Simulation summary

PbMg15Ge8Si8N32 [P1] was studied in r2SCANh, where its formation energy from the elements equals -0.92 eV atom⁻¹.
Within r2SCAN+rVV10, InS [P63/mmc] is found to have a formation energy from the elements of -0.69 eV atom⁻¹. In the lab, InS (Pnnm) shows a formation enthalpy of -33.6 kcal/mol, or -0.729 eV/atom (298 K, combustion calorimetry).
Cl_i in Sc5SiS4 [I4/m] was studied in r²SCAN, where its effective volume of one added chlorine atom equals 32.3 Å^3 and its net cell magnetic moment change ΔM for one added Cl atom equals 0.00 μB.
Ta3C2 [P-3m1] was studied in r²SCAN, where its net magnetization equals 0.00 μB per atom.
Within r²SCAN, PrMnCoGe2 [I-4m2] is found to have a crystal density of 7.40 g/cm³, a decomposition energy (negative if stable) of 10 meV/atom and a density of states at the Fermi energy of 0.11 per eV per atom.
Within derived from a search for surface states (r2SCAN), spinel Mg2GeO4 is found to have a semi-local surface gap normalised to the bulk value, Eg,surf/Eg,bulk of 65 %.
LuIn3Al8P12 [P1] was studied in r²SCAN, where its ε∞ (r2SCAN) equals 7.92.
Ca6Pt2N [P21/c] was studied in r²SCAN, where its formation energy from the elements equals -0.82 eV atom⁻¹.